Calculated properties

rev-vdW-DF2 predicts that (benzene)(1,3-cyclohexadiene)ruthenium adsorbed on Ru(0001), with a quarter layer of O in hcp hollows (2×2) (undissociated, 0.99 molecules/nm²) (remark: partly dissociated, with a bond stretched by over 18%; at best metastable, as a reacted form is lower in r2SCAN+rVV10) has a shortest bond from adsorbate Ru to surface Ru of 2.58 Å.